When interstitial Co in amorphous TiSi2O6 (charge state +3, averaged over the lowest-energy site in each cell) is calculated with DFT-r2SCAN (remark: this method missed its lab check; a learned potential made the glass), the d_min(Co–X), X = any neighbouring atom is 1.72 Å.

When SiH3Br on (110)-oriented tetragonal MoSi2 with a mixed Mo/Si terminating layer is calculated with rev-vdW-DF2, the zero-point energy change on adsorption (ΔZPE) is -0.01 eV, the net QTAIM charge on the adsorbate is -0.51 e, the ΔWF on adsorption, 1.25 nm² per adsorbate is 0.26 eV and the highest adsorbate normal-mode frequency (harmonic approximation) is 2127 cm-1.

When a Cl atom (in C2H6ClSi; bonded to Si; accepting an H bond from O) of reacted SiMe2Cl2 (split into C2H6ClSi (on O) and Cl (on Hf)) on amorphous HfO2 with 6.7 OH groups/nm² (coverage 0.84 × 10¹⁴ cm⁻²) is calculated with r2SCAN on r2SCAN+rVV10 geometries (remark: one small patch, and a learned potential made the glass; other products may be lower), the ground-state Bader charge of Cl is -0.79 e, the Cl Bader charge (core-hole state, incl. hole charge) is 0.01 e and the increase in the adsorbate's Bader electron population with the core hole (an overestimate of the charge transfer) is 0.10.

We ran PBEsol ΔSCF on HSE06 geometries on a Si atom (bonded to 3 O at 1.70 to 1.91 Å; 0.0 Å from the defect's centre; 1.4 Å into the amorphous SiO2 from the interface) at a regular Si atom (as a self-trapping site) (charge -2; 1.4 Å into the amorphous SiO2 from the interface) in a stack of monoclinic HfO2(001) on amorphous SiO2 (remark: atoms' shifts narrowly missed their lab check; one small model of the interface; atoms move off their sites; the frozen core made Si's shifts 12% too large in test molecules) and found that its change in the same atom's Si 2p binding energy on introducing the defect is -1.76 eV, its Si 2p chemical shift due to initial-state effects, relative to the same atom in the defect-free system is -1.69 eV and its final-state component of the Si 2p CLS vs. the same atom in the defect-free cell is -0.07 eV.

We ran r2SCAN+rVV10 on ZnO in the flat-layer P6_3/mmc-type hexagonal structure (planarity imposed), 8.33% of cation sites occupied by Be (epitaxial constraint: wurtzite-phase (0001), biaxial strain -3%, single quasirandom configuration, Zn44Be4O48) (remark: not checked against measurements) and found that its energy relative to the wurtzite film is 353.2 meV per formula unit.

When a 4-layer stack of WSi2N4 in AbBcBbA BcCaCcB CaAbAaC BcCaCcB stacking (stacking written from the bottom layer up, anion sites capitalized) is calculated with optB86b-vdW (remark: not checked against measurements), the lattice constant a (taken from the isolated layer and kept fixed) is 2.908 Å, the potential step ΔV (upper minus lower vacuum) is 141.2 mV and the 2D electric polarization along the upward surface normal is 1.25 pC/m.

We ran r2SCAN+rVV10 on a polar orthorhombic Hf0.5Zr0.5O2(111) thin film (space group Pca2_1) with platinum (111) top and bottom electrodes shorted together (6 cation planes thick, ordered alloy, fcc Pt strained to fit the film, abrupt single-domain model, polarization counted from cubic fluorite, with 1 O removed for each outermost cation at its top interface, polarized toward the top interface, planes counted from the interface that the polarization points away from) (remark: not checked against measurements; an electrode reconstructed; the film became polar in the plane at an interface) and found that its plane-resolved DOS at E = EF in cation plane no. 1 is 0.033 per eV per cation, its plane-resolved DOS at E = EF in cation plane no. 2 is 0.0020 per eV per cation, its plane-resolved DOS at E = EF in cation plane no. 3 is 0.00013 per eV per cation, its plane-resolved DOS at E = EF in cation plane no. 4 is 0.00028 per eV per cation, its plane-resolved DOS at E = EF in cation plane no. 5 is 0.0068 per eV per cation and its plane-resolved DOS at E = EF in cation plane no. 6 is 0.12 per eV per cation.

When vacancy-assisted W migration in Ru2Al3 [I4/mmm] (substitutional on the Al site, paired with an Al vacancy, chemical potentials limited by the elemental phases or spontaneous vacancy formation, competing compounds neglected) is calculated with optB86b-vdW on r2SCAN geometries (remark: the same calculation in r2SCAN missed its lab check; diffusion in real samples may be far faster), the activation energy for diffusion including vacancy formation in the ruthenium-rich limit is 3.14 eV and the activation energy for diffusion including vacancy formation in the aluminum-rich limit is 4.25 eV.

We ran DD-PBE0 on HSE06 geometries on Zn(Ti) in antiferrodistortive SrTiO3 (charge -1, spin 1/2, about C1 symmetry, nucleus: Sr with 12 O at 2.51 to 2.97 Å, 2.51 Å from the atom with the most spin) (remark: this charge is never the stable one; some of the distortion may be the host's own) and found that its ⁸⁷Sr quadrupole coupling e²Qq/h is -22.0 MHz and its atomic spin population (Voronoi partitioning) is -0.004 electrons.

When the removal of one surface atom as H2O(g) on hydroxylated bixbyite Y2O3(111), with 3.1 bridging OH per nm², after adsorbing 4.1 HCl per nm² (1.94 nm² cell) is calculated with r2SCAN+rVV10 (remark: not checked against measurements; a rebuilt layer, which a real surface needn't reach; an upper bound), the energy cost of removal at the easiest site found, with any ligands abstracted from the surface is 0.63 eV.

We ran harmonic transition-state theory on rev-vdW-DF2 on the reaction CH3C(CH2)CH2* → tmm* + H* on Hf/N-terminated HfN(100) (tmm: trimethylenemethane) (remark: this method missed its lab check on barriers) and found that its log10 of the forward rate constant in s⁻¹ at 200 °C is 0.8, its log10 of the forward rate constant in s⁻¹ at 300 °C is 2.9, its log10 of the forward rate constant in s⁻¹ at 400 °C is 4.4 and its log10 kb (s⁻¹ per site, unit coverages) at 300 °C is 1.0.

When Be on N's site in ZrN [Fm-3m] is calculated with optB86b-vdW on r2SCAN geometries (remark: not checked against measurements), the Be impurity formation energy, referenced to bulk Be and N2 is 4.96 eV.

We ran r2SCAN+rVV10 on the reaction PH2C(CH3)3(g) → PHC(CH3)3* + H* (dissociative adsorption) at facing atoms of two dimer rows (bare Si and bare Si) on clean (001) surface of silicon with 2×1 periodicity (lateral cell area of 2.36 nm²) (remark: not checked against measurements; a state with two lone dangling bonds may have a lower, spin-polarized form) and found that its ΔE_rxn from the separated reactants to the product is -2.28 eV.

When the reaction producing InF(OH)(OOH)(H2O) plus In(OH)2(NH2)(H2O) from In(OH)2(NHInF(OH)(H2O))(H2O) and H2O2 in aqueous medium (un-ionized molecules at 1 M in pure water, without explicit solvation) is calculated with DLPNO-CCSD(T)/CBS//B3LYP-D4 plus ωB97M-V/SMD solvation (remark: checked against only a few measurements), the ΔG at 25 °C is 20.5 kJ/mol.

When an O atom (bonded to 1 In, 1 Ga and 2 Zn; 3.69 Å from the defect) at an O vacancy holding two H (charge 0; as two H on metals; the missing O was bonded to 2 In and 2 Zn; nearest metals In at 2.0 Å, Zn at 2.1 Å, Zn at 2.2 Å, In at 2.9 Å and Ga at 3.1 Å) in amorphous In-Ga-Zn oxide (In:Ga:Zn = 1:1:4) is calculated with HSE06 on r2SCAN geometries (remark: such values missed their lab check; a learned potential made the glass), the ¹⁷O quadrupole coupling constant (C_Q) is 3.13 MHz.

When Ca(Al) in alpha-Al2O3 [R-3c] (charge state 0, total spin 1/2, approximate point group C1) is calculated with PBEsol on HSE06 geometries, the sum of Al atomic spin populations is -0.01 electrons, the sum of Ca atomic spin populations is 0.01 electrons and the sum of O atomic spin populations is 0.99 electrons.

When an O atom (bonded to 3 In and 1 Zn; 3.10 Å from the defect) at an O vacancy holding one H (charge +1; as H on metal; the missing O was bonded to 1 In and 2 Zn; nearest metals Zn at 1.8 Å, Zn at 1.9 Å, In at 2.0 Å, In at 3.2 Å and In at 3.7 Å) in amorphous In-Zn-O with In:Zn = 5:1 is calculated with DFT-r2SCAN (remark: not checked against measurements; a learned potential made the glass; without the cell's charged background, about 0.2 eV higher per unit of positive charge; with the core hole its sign may differ), the initial-state O 1s core-level shift (CLS) from the mean O binding energy in the defect-free film is 0.10 eV and the initial-state O 1s core-level shift (CLS) from the same atom's binding energy in the pristine structure is -0.02 eV.

We ran ωB97M-V//ωB97X-D3(BJ) on gaseous Y(NHMe)3 (name: tris(methylamido)yttrium) and found that its energy change of the cation on relaxation from the neutral geometry is -0.58 eV.

When (Li, Y) co-doped layered hexagonal ZnO with 16.7% Li and 16.7% Y on the cation sites, layers held flat (unstressed, disorder represented by a single Zn32Li8Y8O48 quasirandom cell) is calculated with DFT (LDA) (remark: not checked against measurements), the unit-cell parameter a is 3.448 Å and the lattice constant c is 4.468 Å.

When a vacancy of B next to interstitial H in BN [F-43m] (charge +1, spin 3/2, about C3v symmetry, nucleus: B with 4 N at 1.53 to 1.57 Å, 1.53 Å from the atom with the most spin, mean of 6 alike) is calculated with PBEsol on HSE06 geometries (remark: a state with opposed spins is lower; not HSE06's ground state; not a gapped ground state in this method), the isotropic ¹¹B hyperfine coupling constant is -4.38 MHz, the A_dip(¹¹B) (A∥ = A_iso + 2A_dip) is 0.78 MHz, the ¹¹B nuclear quadrupole coupling eQV_zz/h is 0.28 MHz and the atomic spin population (Voronoi partitioning) is 0.002 electrons.

When S on C's site next to a vacancy of C in 4H-SiC [P63mc] (on the hexagonal site of C and the quasi-cubic site of C, net spin 1 μB at charge +3 and 0 μB at charge +2) is calculated with DFT-r2SCAN (remark: the pair isn't bound at some charges; this method missed its lab check), the charge-state transition level (+3/+2) referenced to the VBM is 0.26 eV and the charge-state transition level (+3/+2) under the CBM is 2.35 eV.

We ran HSE06 on r2SCAN+rVV10 geometries on (Be, Sn) co-doped layered hexagonal AlN with 4.17% Be and 4.17% Sn on the cation sites, layers held flat (unstressed, disorder represented by a single Al44Be2Sn2N48 quasirandom cell) (remark: not checked against measurements) and found that its energy above the wurtzite phase is 243.6 meV per formula unit.

When Be-doped BAs (F-43m, 5.7×10²⁰ cm⁻³, 1.56% of B sites substituted) (non-SOC calculation, ordered array of neutral impurities, host at its undoped r2SCAN lattice constants) is calculated with LAK on r2SCAN geometries (remark: not checked against measurements), the penetration of the Fermi level into the valence band is 0.242 eV and the energy difference between the conduction band edge and the Fermi level (Ec − EF) is 1.906 eV.

We ran DFT-r2SCAN on Ta substitution for Si at the (131) TB of C54 TiSi2 (0.73 nm² of boundary area per solute atom, cell axes in order of increasing length a, b, c) (remark: not checked against measurements) and found that its change in ideal work of separation per segregant atom, Rice-Wang thermodynamic model, segregant remaining at its as-fractured site (negative if embrittling) is 0.08 eV, its change in the Griffith work of interfacial separation due to the solute (solute left at the site where cleavage finds it) is 0.02 J m-2 and its as-cleaved fracture-surface segregation energy relative to substitutional solute in bulk TiSi2 (negative = attractive) is -0.97 eV.

We ran DFT-HSE06 on interstitial H near the interface of amorphous Al2O3 on ZnO(11-20) (distance to interface 1 = 1.9 Å, in a-Al2O3, CN(O) = 1 at q = +1, CN(Al) = 1 at q = -1) (remark: one site in one model; this method missed its lab check) and found that its U_eff = E(q+1) + E(q−1) − 2E(q) at q = 0 is -3.74 eV.

We ran r2SCAN+rVV10 on the band of the O-H stretch of weakly hydrogen-bonded OH bonded to Si (the lower in wavenumber of 2 such; one mode per cell) at the reacting site before the step O-HfBr3* + H → O-HfBr2* + HBr (earlier: HfBr4 binds at O-H and loses Br as HBr) on hydroxylated α-cristobalite SiO2(101) (single silanols, 4.9 OH/nm²) (A_cell = 1.6 nm²) (remark: not checked against measurements) and found that its surface-normal component of the infrared intensity per cell is 110 km/mol.

When the Cl(O)–Zn(Ga) complex in monoclinic Ga2O3 (charge state 0, O site with 3 Ga neighbours at 1.84–1.94 Å and Ga site with 4 O neighbours at 1.84–1.87 Å) is calculated with DFT-r2SCAN, the mean Bader charge per atom for 3 O atoms lying 2.3 Å from the defect center is -1.28 e, the mean Bader charge per atom for 2 Ga atoms lying 3.1 Å from the defect center is 1.96 e, the mean Bader charge per atom for 2 O atoms lying 3.1 Å from the defect center is -1.29 e, the mean Bader charge per atom for 2 O atoms lying 3.3 Å from the defect center is -1.29 e, the atoms-in-molecules (AIM) charge of one oxygen atom 3.8 Å from the defect's center is -1.30 e and the mean Bader charge per atom for 5 O atoms lying 3.9 Å from the defect center is -1.31 e.

We ran DFT-r2SCAN on Ag(B) in ZrB2 [P6/mmm] (chemical potentials bounded by the elemental phases or spontaneous vacancy formation, competing compounds not considered) (remark: not checked against measurements; may not be converged with the cell's size) and found that its dissolution energy of Ag from bulk Ag (Zr-rich) is 3.95 eV and its dissolution energy of Ag from bulk Ag (B-rich) is 5.55 eV.

When gaseous GaMe3(NH3) (name: amminetrimethylgallium) is calculated with G0W0@ωB97X-D3(BJ)//ωB97X-D3(BJ) (remark: not checked against measurements), the EB of occupied level 8 (numbered from the HOMO, degenerate levels grouped) is 21.4 eV, the EB of occupied level 9 (numbered from the HOMO, degenerate levels grouped) is 24.2 eV and the EB of occupied level 10 (numbered from the HOMO, degenerate levels grouped) is 29.3 eV.

When a surface Pd atom (bonded to 9 Pd, and to F of the adsorbate; level with the adsorbate-free surface's top heavy atom; one of 3 alike) beside the adsorbed product of the step WF6 → WF5* + F* on adsorbate-free Pd (111) facet (coverage 0.95 × 10¹⁴ cm⁻²) is calculated with r2SCAN+rVV10 (remark: the product may have lower forms), the minimum bond distance r_min(Pd–Pd) is 2.68 Å, the longest Pd–Pd bond length is 2.86 Å and the length of the Pd-F bond to the adsorbed species is 2.22 Å.

When the bimolecular gas-phase exchange Ti(CH3)Cl3 + AlH(CH3)2 → TiH(CH3)Cl2 + Al(CH3)2Cl is calculated with collision-limit rate theory on CCSD(T)//ωB97X-D3(BJ) (remark: not checked against measurements; no saddle was found, and the real rate may be far lower), the log10 k∞ at 100 °C (upper limit, k∞ in cm³ molecule⁻¹ s⁻¹) is -11.8, the log10 k∞ at 200 °C (upper limit, k∞ in cm³ molecule⁻¹ s⁻¹) is -11.1, the log10 k∞ at 300 °C (upper limit, k∞ in cm³ molecule⁻¹ s⁻¹) is -10.6 and the log10 k∞ at 400 °C (upper limit, k∞ in cm³ molecule⁻¹ s⁻¹) is -10.3.

We ran DFT-HSE06 on the Sr(Zr)–Ta(Zr) complex in m-ZrO2 (charge -2, spin 1/2, about C1 symmetry, nucleus: O with 1 Zr at 1.99 Å, 1 Ta at 2.00 Å and 1 Sr at 2.44 Å, 2.0 Å from the atom with the most spin) and found that its smallest-magnitude principal value of the ¹⁷O hyperfine tensor is 1.98 MHz, its ¹⁷O HFC principal value Aii (second largest in magnitude) is 7.99 MHz, its largest-magnitude principal value of the ¹⁷O hyperfine tensor is 9.37 MHz and its core spin-polarisation contribution to A_iso(¹⁷O) is -0.59 MHz.